First-principles data

Ge in Si(001) at −3.9% strain under Cl at Δμ = −0.22 eV; DFT (r2SCAN); γ: 0.630 J m⁻²; critical Δμ for surface clearing: -0.924 eV; distance from a phase boundary: 0.70 eV; segregation energy ΔE_seg: -0.0296 eV